the reaction Ru(acac)2(CO)2* → Ru(acac)2(CO)* + CO* on Ru(0001), acac: acetylacetonate by rev-vdW-DF2 → Ru-C separation at the saddle point for the dissociating bond 2.38 angstrom, imaginary frequency of the transition state (magnitude, rigid slab) 62 cm⁻¹, Bader charge on the adsorbate in the transition state (net) -1.10 e, ZPE difference between transition state and initial state 0.04 eV